Computed values

With r²SCAN, we obtain for NiCuAl4 (C2/m) a density of states within about 0.2 eV of the Fermi level of 0.392 states/eV per atom.